Computed values

hybrid DFT (HSE06) gives wurtzite MgSe (space group P63mc) (-4.5% biaxial strain in the (10-10) plane) a V/N of 25 Å³/atom. SCAN predicts that InBiS2 (space group No. 13) (remark: doubtful: it includes the strain energy of another functional's geometry) has a formation energy of -0.5 eV/atom.